{"compound": "Nb4InGaB2", "space_group": "P-6m2", "system": "neutral B vacancy, 32-atom cell", "method": "MS1", "DOS within ~0.4 eV of EF [states/eV per atom]": 0.456}
{"compound": "FeSi2 (iron disilicide)", "system": "slab model of the (110) surface, around 8 Å in thickness", "method": "DFT-r2SCAN", "work function Φ [eV]": 4.85}
{"compound": "(11-20) KLuO2 surface", "space_group": "P6_3/mmc", "system": "5.0 Å thick layer", "method": "DFT-r2SCAN", "surface formation energy [J/m2]": 1.36}
{"compound": "Au6Ag5Sn", "space_group": "C2/m", "method": "DFT-PBEsol", "E_f [eV atom⁻¹]": -0.05}
{"compound": "(110) YTi2Co3 surface", "space_group": "P4/mmm", "system": "8.4 Å thick layer", "method": "DFT-PBEsol", "DOS within ~0.2 eV of EF [states/eV per atom]": 0.891}
{"compound": "(10-11) Ta12Cr surface", "space_group": "R-3m", "system": "13.8 Å thick layer", "method": "HSE12", "DOS within ~0.2 eV of EF [states/eV per atom]": 0.463}
{"compound": "Ca2SnTe3", "space_group": "C2/m", "system": "Pb substituting for Sn, 1 in 5", "method": "DFT-r2SCAN", "calculated largest Eg near the Fermi energy [eV]": 1.466, "calculated occupied-unoccupied gap [eV]": 1.466}
{"compound": "MgLa12In3", "space_group": "P4/mmm", "system": "substitutional Hf on the La site (site 2 of 5), with 8.33% hafnium", "method": "DFT-HSE06", "DOS within ~0.4 eV of EF [states/eV per atom]": 1.043}